Simulation summary

Q: What does r2SCAN with HSE06 band edges give for N_O in moganite (silica) (8f site at (0.21, 0.43, 0.69), most favorable growth conditions for the defect)?
A: The formation energy with Fermi level at valence band top (charge +1) is 1.21 eV, the formation energy with Fermi level at valence band top (charge 0) is 2.56 eV and the formation energy with Fermi level at valence band top (charge -1) is 6.29 eV.

Q: What does r2SCAN with HSE06 band edges give for Zr_Nd in RbNdMo₂O₈ in Pbcn (at the chemical potential limit most favorable to the defect) (remark: further charges may be stable)?
A: The formation energy with Fermi level at valence band top (charge +1) is -2.81 eV and the formation energy with Fermi level at valence band top (charge 0) is 1.51 eV.